Calculated properties

r²SCAN+rVV10 run on methylated a-SiO2 representing SiOCH, with surface densities of 2.8 nm⁻² for Si-CH3 and 1.4 nm⁻² for OH, reaction O-H* + Ru(EtCp)(dmpd) → O-Ru(EtCp)* + Hdmpd (Ru(EtCp)(dmpd) = (2,4-dimethylpentadienyl)(ethylcyclopentadienyl)ruthenium) at a full inhibitor layer of (dimethylamino)trimethylsilane (bound by SiMe3(NMe2) + H* → SiC3H9* + C2H7N; 0.7 per nm²), 1.45 nm² cell (remark: one patch of a glass that a learned potential made; the slab may have a lower form) finished: atoms-in-molecules (AIM) charge of the reacting O atom at the transition state = -1.43 e, atoms-in-molecules (AIM) charge of the reacting H atom at the transition state = 0.47 e, atoms-in-molecules (AIM) charge of the reacting Ru atom at the transition state = 0.81 e, atoms-in-molecules (AIM) charge of the reacting C atom at the transition state = -0.17 e